Calculations on rhombohedral NbW3Pt2Al6 [R3m] with PBEsol+DMFT yield a largest lasting magnetic moment of any d shell in the paramagnetic regime of 0.070 μ_B, an instantaneous d-shell moment (maximum over sites) of 1.731 μ_B and an effective mass enhancement of 1.018.
Calculations on cubic Zn3CuS4 [P-43m] with PBEsol+DMFT yield a largest lasting magnetic moment of any d shell in the paramagnetic regime of 0.050 μ_B, an instantaneous d-shell moment (maximum over sites) of 0.458 μ_B and an effective mass enhancement of 1.024.
With PBEsol+DMFT, we obtain for tetragonal BaCaFe2O6 [P4/mmm] a largest lasting magnetic moment of any d shell in the paramagnetic regime of 3.719 μ_B and an instantaneous d-shell moment (maximum over sites) of 3.885 μ_B.
Calculations on the point defect Pd_{Si} (site 6 of 8) in 24R-SiC (x_Pd = 12.5%) with PBEsol+DMFT yield a largest lasting magnetic moment of any d shell in the paramagnetic regime of 0.000 μ_B and an instantaneous d-shell moment (maximum over sites) of 1.009 μ_B.
Calculations on the point defect P_{N} (site 2 of 3) in tetragonal Ti8N4O [P-4m2] (1 out of 8) with PBEsol+DMFT yield a largest lasting magnetic moment of any d shell in the paramagnetic regime of 0.165 μ_B and an instantaneous d-shell moment (maximum over sites) of 1.588 μ_B.
Calculations on Ge substituting for Ga (site 1 of 3) in MnGa [R-3m] (1 in 13) with PBEsol+DMFT yield a largest lasting magnetic moment of any d shell in the paramagnetic regime of 2.836 μ_B and an instantaneous d-shell moment (maximum over sites) of 3.180 μ_B.
With PBEsol+DMFT, we obtain for orthorhombic FeCo5Pt4 [Amm2] a largest lasting magnetic moment of any d shell in the paramagnetic regime of 2.283 μ_B and an instantaneous d-shell moment (maximum over sites) of 2.640 μ_B.
With PBEsol+DMFT, we obtain for the neutral point defect V_{Ni} in cubic MnRuNiAl [F-43m] (32 atoms per supercell) a largest lasting magnetic moment of any d shell in the paramagnetic regime of 3.403 μ_B and an instantaneous d-shell moment (maximum over sites) of 3.607 μ_B.